Calculated properties

Compound  Space group  Case  Functional  Remark  Result
AlN  P63mc  inversion domain boundary of the type IDB* on (10-10), with 2×10²⁰ free electrons per cm³  r2SCAN  -  excess volume per unit fault area, ΔV/A 0.029 angstrom
midpoint of the 1/6[11-2](111) slip path in a random fcc Au0.917Pd0.083 alloy  -  no segregation  r2SCAN  rough  fault-normal dilatation 0.10 angstrom
Cu-Au compound CuAu  P4/mmm, tetragonal  (111) superlattice intrinsic stacking fault, R = 1/6[11-2], after in-plane sliding away from the ideal structure  r2SCAN  rough  excess volume per unit fault area, ΔV/A 0.03 angstrom
gallium phosphide GaP  F-43m, cubic  intrinsic-type stacking fault on the (111) plane, electron concentration 10×10²⁰ cm⁻³  r2SCAN  -  excess volume per unit fault area, ΔV/A 0.016 angstrom
Mo  Im-3m  coherent twin boundary on (112)  r2SCAN  rough  excess volume per unit fault area, ΔV/A 0.07 angstrom
gallium arsenide GaAs  F-43m, cubic  antiphase domain boundary on (110), after lateral sliding from ideal registry, at −3% strain along the plane normal, accounting for work done against the constant load  r2SCAN  -  excess volume per unit fault area, ΔV/A 0.038 angstrom
intrinsic (111) fault in a sphalerite-structure Ga0.25Al0.75As random alloy  -  no segregation  r2SCAN  -  fault-normal dilatation 0.027 angstrom
AlAs  F-43m  antiphase boundary on (110), after sliding sideways from the ideal structure, under 3% compressive strain along the plane's normal, counting the work against that constant stress  r2SCAN  -  excess volume per unit fault area, ΔV/A 0.085 angstrom
midpoint of the 1/6[11-2](111) slip path in a random fcc Ag0.75Au0.25 alloy  -  no segregation  r2SCAN  rough  fault-normal dilatation 0.08 angstrom
gallium nitride GaN  P6_3mc, hexagonal  intrinsic I1 fault on the (0001) plane, electron concentration 2×10²⁰ cm⁻³  r2SCAN  -  excess volume per unit fault area, ΔV/A 0.005 angstrom
SiC  F-43m, cubic  intrinsic-type stacking fault on the (111) plane  r2SCAN  -  excess volume per unit fault area, ΔV/A 0.017 angstrom; electron potential-energy step across the fault, towards the cation face 0.250 eV
Ru  P6_3/mmc, hexagonal  I2-type BSF on (0001), εxx = εyy = −2%, with x and y in the plane  r2SCAN  rough  excess volume per unit fault area, ΔV/A 0.07 angstrom
AlSb  F-43m  intrinsic stacking fault on (111)  r2SCAN  -  excess volume per unit fault area, ΔV/A 0.031 angstrom; electron potential-energy step across the fault, towards the cation face 0.006 eV
InSb  F-43m  intrinsic stacking fault on (111), under 2% compressive biaxial strain in the plane  r2SCAN  -  excess volume per unit fault area, ΔV/A 0.009 angstrom; electron potential-energy step across the fault, towards the cation face -0.010 eV
the midpoint of the slip by 1/6[11-2] on (111) in a random fcc Cu0.75Au0.25 alloy  -  without segregation  r2SCAN  rough  fault-normal dilatation 0.06 angstrom
midpoint of the 1/6[11-2](111) slip path in a random fcc Cu0.25Au0.75 alloy  -  no segregation  r2SCAN  rough  fault-normal dilatation 0.07 angstrom
Ni-Al compound NiAl  Pm-3m, cubic  antiphase domain boundary on (110), R = 1/2[1-11], after lateral translation from the ideal configuration, normal strain ε = +3%, incl. work against the constant normal stress  r2SCAN  rough  excess volume per unit fault area, ΔV/A 0.10 angstrom
Os  P63/mmc  I1 stacking fault on (0001), under 3% tensile strain along the plane's normal, counting the work against that constant stress  r2SCAN  rough  excess volume per unit fault area, ΔV/A 0.04 angstrom
C  Fd-3m  intrinsic stacking fault on (111), with 10×10²⁰ free electrons per cm³  r2SCAN  -  excess volume per unit fault area, ΔV/A 0.054 angstrom
Rh  Fm-3m, cubic  (111) coherent twin boundary, normal strain of +3% across the plane (positive = tensile), σ⊥ held at the resulting value and its work included  r2SCAN  rough  excess volume per unit fault area, ΔV/A 0.01 angstrom
disordered bcc W0.917Ti0.083 alloy slipped on (110) by half the Burgers vector 1/2[1-11]  -  no segregation  r2SCAN  rough  fault-normal dilatation 0.18 angstrom
Au  Fm-3m, cubic  intrinsic-type stacking fault on the (111) plane  r2SCAN  rough  excess volume per unit fault area, ΔV/A 0.04 angstrom
random fcc Au0.917In0.083 alloy with an intrinsic stacking fault on (111)  -  no segregation  r2SCAN  rough  fault-normal dilatation 0.05 angstrom
BN  F-43m, cubic  (111) coherent twin boundary, rotation-type twin, free-carrier density 10×10²⁰ e⁻/cm³  r2SCAN  -  excess volume per unit fault area, ΔV/A 0.019 angstrom